Computed values

Crystal  Case  Theory  Remark  Valence band maximum of the slab's upper half relative to vacuum [eV]  Lowest unoccupied eigenvalue of the upper half of the slab, aligned to the vacuum level [eV]
GaN(0001), with three F for every four top Ga atoms, after adsorbing 7.6 HF per nm²  1.05 nm² cell  r2SCAN+rVV10  a rebuilt layer, which a real surface needn't reach; the polar slab has an unscreened field  -7.89  -4.56